DFT results

tetragonal CrSi2 (I4/mmm, tetragonal) by MACE-MPA-0 (machine-learned potential) -> formation energy -0.32 eV per atom [experiment: CrSi2 (P6222): formation enthalpy = -80 kJ/mol (298 K)]
monoclinic ZnSiO3 (C2/m, monoclinic), uniaxially strained by -2.25% along [010], zero transverse strain by PBEsol -> mean distance to the nearest neighbour 1.761 Å, shortest distance from Zn to its first shell of neighbours 1.889 Å, longest distance from Zn to its first shell of neighbours 1.990 Å